1. monoclinic Cd2SeS (space group Cm): Stillinger-Weber (force field) mean atomic volume 26 Å³/atom